{"formula": "hydroxylated monoclinic ZrO2(-111) with 4.5 bridging OH nm⁻²", "case": "H2O adsorbed on a full inhibitor layer of acetylacetone (enol) (bound by Hacac + OH* → C5H7O2* + H2O; 3.0 per nm²), in-plane cell area 1.33 nm²", "xc": "transition-state theory on HSE06-D3(BJ)//r2SCAN+rVV10", "remark": "r2SCAN+rVV10 missed its lab check on layers' densities and losses", "Arrhenius activation energy of molecular desorption at 250 °C [eV]": 0.64, "log10(k_des/s⁻¹) for molecular desorption at 150 °C": 9.1, "log10(k_des/s⁻¹) for molecular desorption at 250 °C": 10.6, "log10(k_des/s⁻¹) for molecular desorption at 350 °C": 11.5, "log10(k_des/s⁻¹) for molecular desorption at 450 °C": 12.2}
{"formula": "SiOCH, modeled as methylated amorphous SiO2 with 2.8 Si-CH3 and 1.4 OH per nm²", "case": "ethanethiol adsorbed, in-plane cell area 1.45 nm²", "xc": "transition-state theory on HSE06-D3(BJ)//r2SCAN+rVV10", "remark": "not checked against measurements; one patch of a glass that a learned potential made; the slab may have a lower form", "Arrhenius activation energy of molecular desorption at 250 °C [eV]": 0.59, "log10(k_des/s⁻¹) for molecular desorption at 150 °C": 8.9, "log10(k_des/s⁻¹) for molecular desorption at 250 °C": 10.3, "log10(k_des/s⁻¹) for molecular desorption at 350 °C": 11.2, "log10(k_des/s⁻¹) for molecular desorption at 450 °C": 11.8}
{"formula": "a-Al2O3 slab with 7.2 surface OH per nm²", "case": "tricarbonyl(cycloheptatriene)molybdenum adsorbed on a full inhibitor layer of acetylacetone (enol) (bound by Hacac + OH* → C5H7O2* + H2O; 3.6 per nm²), in-plane cell area 1.11 nm²", "xc": "transition-state theory on HSE06-D3(BJ)//r2SCAN+rVV10", "remark": "not checked against measurements; one patch of a glass that a learned potential made; the slab has a lower form; with estimated vibrations", "Arrhenius activation energy of molecular desorption at 250 °C [eV]": 0.60, "log10(k_des/s⁻¹) for molecular desorption at 150 °C": 10.8, "log10(k_des/s⁻¹) for molecular desorption at 250 °C": 12.2, "log10(k_des/s⁻¹) for molecular desorption at 350 °C": 13.1}
{"formula": "clean Cu(111)", "case": "butylsilane adsorbed, in-plane cell area 0.88 nm²", "xc": "transition-state theory on r2SCAN+rVV10", "Arrhenius activation energy of molecular desorption at 250 °C [eV]": 0.99, "log10(A_des / s⁻¹) for molecular desorption at 250 °C": 18.0, "log10(k_des/s⁻¹) for molecular desorption at 150 °C": 6.2, "log10(k_des/s⁻¹) for molecular desorption at 250 °C": 8.5, "log10(k_des/s⁻¹) for molecular desorption at 350 °C": 10.0, "log10(k_des/s⁻¹) for molecular desorption at 450 °C": 11.0}
{"formula": "amorphous TiO2 with 4.1 OH per nm²", "case": "MoO2Cl2 adsorbed on a full inhibitor layer of aniline (bound by aniline + OH* → C6H6N* + H2O; 2.7 per nm²), 1.46 nm² cell", "xc": "transition-state theory on r2SCAN+rVV10", "remark": "not checked against measurements; one patch of a glass that a learned potential made; with estimated vibrations", "Arrhenius activation energy of molecular desorption at 400 °C [eV]": 1.45, "log10(A_des / s⁻¹) for molecular desorption at 400 °C": 17.5, "log10(k_des/s⁻¹) for molecular desorption at 250 °C": 3.5, "log10(k_des/s⁻¹) for molecular desorption at 400 °C": 6.6, "log10(k_des/s⁻¹) for molecular desorption at 550 °C": 8.6}
{"formula": "amorphous Si3N4 film surface with NH2 and NH site densities of 4.3 and 4.3 nm⁻², respectively", "case": "MoO2Br2 adsorbed, in-plane cell area 1.16 nm²", "xc": "transition-state theory on r2SCAN+rVV10", "remark": "not checked against measurements; one patch of a glass that a learned potential made; the slab has a lower form", "Arrhenius activation energy of molecular desorption at 250 °C [eV]": 1.39, "log10(A_des / s⁻¹) for molecular desorption at 250 °C": 18.0, "log10(k_des/s⁻¹) for molecular desorption at 150 °C": 1.4, "log10(k_des/s⁻¹) for molecular desorption at 250 °C": 4.6, "log10(k_des/s⁻¹) for molecular desorption at 350 °C": 6.8, "log10(k_des/s⁻¹) for molecular desorption at 450 °C": 8.3}
{"formula": "clean Mo(110)", "case": "hexanethiol adsorbed, in-plane cell area 1.12 nm²", "xc": "transition-state theory on optB88-vdW//r2SCAN+rVV10", "remark": "not checked against measurements", "Arrhenius activation energy of molecular desorption at 250 °C [eV]": 2.01, "log10(k_des/s⁻¹) for molecular desorption at 150 °C": -5.4, "log10(k_des/s⁻¹) for molecular desorption at 250 °C": -0.8, "log10(k_des/s⁻¹) for molecular desorption at 350 °C": 2.3, "log10(k_des/s⁻¹) for molecular desorption at 450 °C": 4.5}
{"formula": "Ru(0001)-(1×1)-H with H in fcc sites", "case": "MoCl5 adsorbed, in-plane cell area 1.01 nm²", "xc": "transition-state theory on rev-vdW-DF2//r2SCAN+rVV10", "remark": "not checked against measurements; another reaction may be faster; crowded by its periodic images; the adsorbed molecule is an ion", "Arrhenius activation energy of molecular desorption at 250 °C [eV]": 0.52, "log10(k_des/s⁻¹) for molecular desorption at 150 °C": 10.6, "log10(k_des/s⁻¹) for molecular desorption at 250 °C": 11.8, "log10(k_des/s⁻¹) for molecular desorption at 350 °C": 12.6, "log10(k_des/s⁻¹) for molecular desorption at 450 °C": 13.1}
{"formula": "a-HfO2 slab with 6.7 surface OH per nm²", "case": "HfCl4 adsorbed on a full inhibitor layer of trimethoxy(propyl)silane (bound by Si(nPr)(OMe)3 + H* → SiC5H13O2* + CH4O; 2.5 per nm²), in-plane cell area 1.19 nm²", "xc": "transition-state theory on rev-vdW-DF2//r2SCAN+rVV10", "remark": "not checked against measurements; it binds more strongly between the inhibitors; one patch of a glass that a learned potential made; rates may be too high at low temperature; with estimated vibrations", "Arrhenius activation energy of molecular desorption at 250 °C [eV]": 0.85, "log10(k_des/s⁻¹) for molecular desorption at 150 °C": 8.1, "log10(k_des/s⁻¹) for molecular desorption at 250 °C": 10.1, "log10(k_des/s⁻¹) for molecular desorption at 350 °C": 11.4}
{"formula": "clean W(110)", "case": "Mo(CO)6 adsorbed on a full inhibitor layer of 3-hexyne (bound by hexyne → C6H9* + ½ H2; 3.4 per nm²), less one molecule per cell,, in-plane cell area 1.48 nm²", "xc": "transition-state theory on rev-vdW-DF2//r2SCAN+rVV10", "remark": "not checked against measurements; the adsorbed molecule has taken so much charge that it has all but reacted; with estimated vibrations", "Arrhenius activation energy of molecular desorption at 250 °C [eV]": 3.41, "log10(k_des/s⁻¹) for molecular desorption at 150 °C": -21.2, "log10(k_des/s⁻¹) for molecular desorption at 250 °C": -13.4, "log10(k_des/s⁻¹) for molecular desorption at 350 °C": -8.1}
{"formula": "bare (100) face of TiN", "case": "(benzene)(1,3-cyclohexadiene)ruthenium adsorbed, in-plane cell area 1.16 nm²", "xc": "transition-state theory on optB88-vdW//r2SCAN+rVV10", "remark": "not checked against measurements; the adsorbed molecule has a nearly broken bond", "Arrhenius activation energy of molecular desorption at 250 °C [eV]": 1.10, "log10(k_des/s⁻¹) for molecular desorption at 150 °C": 5.4, "log10(k_des/s⁻¹) for molecular desorption at 250 °C": 8.0, "log10(k_des/s⁻¹) for molecular desorption at 350 °C": 9.6, "log10(k_des/s⁻¹) for molecular desorption at 450 °C": 10.8}
{"formula": "amorphous MoO3 slab with a surface OH density of 4.1 per nm², modeling the native oxide on molybdenum", "case": "HfCl4 adsorbed on a full inhibitor layer of butanethiol (bound by BuSH + OH* → C4H9S* + H2O; 4.1 per nm²), less one molecule per cell,, in-plane cell area 1.46 nm²", "xc": "transition-state theory on r2SCAN+rVV10", "remark": "not checked against measurements; one patch of a glass that a learned potential made; with estimated vibrations", "Arrhenius activation energy of molecular desorption at 250 °C [eV]": 1.34, "log10(A_des / s⁻¹) for molecular desorption at 250 °C": 17.8, "log10(k_des/s⁻¹) for molecular desorption at 150 °C": 1.8, "log10(k_des/s⁻¹) for molecular desorption at 250 °C": 4.9, "log10(k_des/s⁻¹) for molecular desorption at 350 °C": 7.0}
{"formula": "hydroxylated hexagonal La2O3(0001), with 10.0 OH per nm²", "case": "aniline adsorbed, 1.20 nm² cell", "xc": "transition-state theory on HSE06-D3(BJ)//r2SCAN+rVV10", "remark": "not checked against measurements; includes a rearrangement of the surface; the slab has a lower form; the surface has many forms, and lower ones may exist", "Arrhenius activation energy of molecular desorption at 250 °C [eV]": 1.20, "log10(k_des/s⁻¹) for molecular desorption at 150 °C": 3.5, "log10(k_des/s⁻¹) for molecular desorption at 250 °C": 6.2, "log10(k_des/s⁻¹) for molecular desorption at 350 °C": 8.1, "log10(k_des/s⁻¹) for molecular desorption at 450 °C": 9.4}
{"formula": "amorphous Si2N2O slab bearing NH2 (1.7 nm⁻²), OH (3.4 nm⁻²) and NH (3.4 nm⁻²)", "case": "B2H6 adsorbed, in-plane cell area 1.18 nm²", "xc": "transition-state theory on r2SCAN+rVV10", "remark": "not checked against measurements; one patch of a glass that a learned potential made; the slab has a lower form", "Arrhenius activation energy of molecular desorption at 250 °C [eV]": 0.27, "log10(A_des / s⁻¹) for molecular desorption at 250 °C": 14.9, "log10(k_des/s⁻¹) for molecular desorption at 150 °C": 11.6, "log10(k_des/s⁻¹) for molecular desorption at 250 °C": 12.3, "log10(k_des/s⁻¹) for molecular desorption at 350 °C": 12.7, "log10(k_des/s⁻¹) for molecular desorption at 450 °C": 12.9}
{"formula": "native oxide of Co metal (wurtzite CoO(0001) model, 5.7 bridging OH groups per nm²)", "case": "3-hexyne adsorbed, in-plane cell area 1.40 nm²", "xc": "transition-state theory on r2SCAN+rVV10", "remark": "not checked against measurements", "Arrhenius activation energy of molecular desorption at 250 °C [eV]": 0.66, "log10(A_des / s⁻¹) for molecular desorption at 250 °C": 16.8, "log10(k_des/s⁻¹) for molecular desorption at 150 °C": 8.9, "log10(k_des/s⁻¹) for molecular desorption at 250 °C": 10.5, "log10(k_des/s⁻¹) for molecular desorption at 350 °C": 11.5, "log10(k_des/s⁻¹) for molecular desorption at 450 °C": 12.2}
{"formula": "adsorbate-free Ge(100) with p(2×2) dimer buckling", "case": "PH3 adsorbed, in-plane cell area 1.28 nm²", "xc": "transition-state theory on HSE06-D3(BJ)//r2SCAN+rVV10", "remark": "not checked against measurements", "Arrhenius activation energy of molecular desorption at 250 °C [eV]": 1.01, "log10(k_des/s⁻¹) for molecular desorption at 150 °C": 3.3, "log10(k_des/s⁻¹) for molecular desorption at 250 °C": 5.6, "log10(k_des/s⁻¹) for molecular desorption at 350 °C": 7.1, "log10(k_des/s⁻¹) for molecular desorption at 450 °C": 8.2}